Simulation summary

fluorinated monoclinic HfO2(-111), with 18.3 F per nm², ligand transfer F* + SiCl4 → Cl* + SiFCl3, which hands Cl to a top Hf atom (originally bonded to 5 F and 3 O), 1.31 nm² cell
functional: ωB97M-V//r2SCAN+rVV10
remark: not checked against measurements; the starting site has a lower form; the surface is metastable, as it has a lower form
adsorption energy before reaction (negative if bound): -0.50 eV
reaction energy (from the separated reactants to the adsorbed products, before desorption): -0.26 eV
reaction energy (from the separated reactants to the separated products, in the surface's lowest form found): -0.14 eV

bare CoSi2(111), ending in a Si-Co-Si trilayer, etch step HF(g) → F (on 1 Si) + H (on 1 Co and 1 Si) (HF breaking its H-F bond), 1.10 nm² cell
functional: RPBE//r2SCAN+rVV10
remark: not checked against measurements
adsorption energy before reaction (negative if bound): -0.09 eV
reaction energy (from the separated reactants to the product): -1.19 eV

alpha-cristobalite SiO₂ (101) surface, single silanol coverage 4.9 /nm², reaction O-SiCl3* + H → O-SiCl2* + HCl (ligand's removal by a hydrogen atom; following O-H* + SiCl4 → O-SiCl3* + HCl; the grafted Si is bonded to one O of the surface), 1.63 nm² simulation cell
functional: r2SCAN+rVV10
remark: not checked against measurements
adsorption energy before reaction (negative if bound): -0.09 eV
reaction energy (from the separated reactants to the separated products): 0.26 eV
reaction energy (from the separated reactants to the adsorbed products, before desorption): -0.08 eV
desorption energy of the gaseous product: 0.34 eV

Si₀.₅Ge₀.₅(100)(2×1) with one Cl per dimer atom, etch step (*Ge)(*GeCl)(*Si)SiCl + Cl2(g) → (*GeCl)(*Si)SiCl2 + *GeCl (Cl2 breaking the Si-Ge back bond), in-plane supercell area: 1.22 nm2
functional: ωB97M-V//r2SCAN+rVV10
remark: not checked against measurements; one random arrangement of the alloy
adsorption energy before reaction (negative if bound): -0.19 eV
reaction energy (from the separated reactants to the product): -1.65 eV

otherwise Cl-covered Ge(001)-2×1, reaction SiH2Cl2(g) → SiHCl2* + H* (dissociative adsorption) at the two atoms of one dimer (bare Ge and bare Ge), 2.56 nm² cell
functional: RPBE//r2SCAN+rVV10
remark: not checked against measurements
adsorption energy before reaction (negative if bound): 0.05 eV
reaction energy (from the separated reactants to the product): -0.48 eV

otherwise H-covered Si(001)-2×1, reaction SiCl4(g) → SiCl3* + Cl* (dissociative adsorption) at the two atoms of one dimer (bare Si and bare Si), 2.36 nm² cell
functional: r2SCAN+rVV10
remark: not checked against measurements
adsorption energy before reaction (negative if bound): -0.37 eV
reaction energy (from the separated reactants to the product): -2.60 eV

clean GaN(0001̄) surface with gallium adatoms in a (2×2) arrangement, reaction H2(g) → H* + H* (dissociative adsorption; H goes to the N rest atom and H to the Ga adatom) at an adatom and the nearest rest atom (bare Ga and bare N), 1.05 nm² simulation cell
functional: r2SCAN+rVV10
remark: not checked against measurements
adsorption energy before reaction (negative if bound): -0.10 eV
reaction energy (from the separated reactants to the product): -2.86 eV

4H-SiC(0001), with one H on each top Si atom, etch step (*C)3SiH + H2O(g) → (*C)3Si(OH) + H2(g) (H2O replacing H), 0.98 nm² cell
functional: RPBE//r2SCAN+rVV10
remark: not checked against measurements; on the hexagonally stacked one of this polytype's two terraces
adsorption energy before reaction (negative if bound): 0.02 eV
reaction energy (from the separated reactants to the separated products): -0.61 eV
reaction energy (from the separated reactants to the adsorbed products, before desorption): -0.61 eV
desorption energy of the gaseous product: 0.00 eV

GaN (101̄0) surface, otherwise clean, reaction NH3(g) + CH3* → NH2* + CH4(g) (exchange with a surface group; the molecule's H atom bonds to the surface group's C atom, and the rest of the molecule stays on the surface) at a surface Al atom next to N, with an H-terminated N neighbour, 1.32 nm² supercell
functional: RPBE//r2SCAN+rVV10
remark: not checked against measurements
adsorption energy before reaction (negative if bound): -1.04 eV
reaction energy (from the separated reactants to the separated products): -0.84 eV
reaction energy (from the separated reactants to the adsorbed products, before desorption): -0.72 eV
desorption energy of the gaseous product: -0.13 eV

otherwise H-covered Si0.75Ge0.25(001)-2×1, strained to the lattice of Si (−1.0%), reaction SiH2Cl2(g) → SiH2Cl* + Cl* (dissociative adsorption) at the two atoms of one dimer (bare Si and bare Si), 2.36 nm² cell
functional: rev-vdW-DF2//r2SCAN+rVV10
remark: not checked against measurements; one random arrangement of the alloy
adsorption energy before reaction (negative if bound): -0.38 eV
reaction energy (from the separated reactants to the product): -2.19 eV

clean mixed-dimer InP(001)-(2×4) surface, reaction Ga(CH3)3(g) → Ga(CH3)2* + CH3* (dissociative adsorption; Ga(CH3)2 goes to the P atom and CH3 to the In atom) at the two atoms of one dimer (bare In and bare P), 2.77 nm² simulation cell
functional: RPBE//r2SCAN+rVV10
remark: not checked against measurements
adsorption energy before reaction (negative if bound): -0.09 eV
reaction energy (from the separated reactants to the product): -0.50 eV

Cl-passivated Ge(001)-(2×1), reaction GeH4(g) + Cl* → H* + GeH3Cl(g) (exchange with a surface group; the two bonds swap partners) at a surface Sn atom next to Ge, 2.56 nm² simulation cell
functional: HSE06-D3(BJ)//r2SCAN+rVV10
remark: not checked against measurements
adsorption energy before reaction (negative if bound): -0.23 eV
reaction energy (from the separated reactants to the separated products): 0.20 eV
reaction energy (from the separated reactants to the adsorbed products, before desorption): -0.08 eV
desorption energy of the gaseous product: 0.27 eV

β-Si3N4(10-10) with 4.5 NH2 and 4.5 NH per nm², reaction NH2* + HCOOH → O2CH* + NH3 (surface group's replacement), 1.32 nm² cell
functional: r2SCAN+rVV10
remark: not checked against measurements
adsorption energy before reaction (negative if bound): -0.93 eV
reaction energy (from the separated reactants to the separated products): -0.56 eV
reaction energy (from the separated reactants to the adsorbed products, before desorption): -0.94 eV
desorption energy of the gaseous product: 0.38 eV

AlN(10-10), with one NH2 on each top Al and one H on each top N, reaction N-H* + AlMe3 → N-AlMe2* + CH4 (first ligand exchange), 0.93 nm² cell
functional: r2SCAN+rVV10
remark: not checked against measurements
adsorption energy before reaction (negative if bound): -1.47 eV
reaction energy (from the separated reactants to the separated products, at the best site found): -2.60 eV

hydroxyl-terminated α-Al₂O₃(0001), 15.3 bridging OH per nm², reaction O-H* + Al(OiPr)3 → O-Al(OiPr)2* + iPrOH (first ligand exchange), 1.37 nm² simulation cell
functional: HSE06-D3(BJ)//r2SCAN+rVV10
remark: not checked against measurements
adsorption energy before reaction (negative if bound): -3.17 eV
reaction energy (from the separated reactants to the separated products, at the best site found): -2.25 eV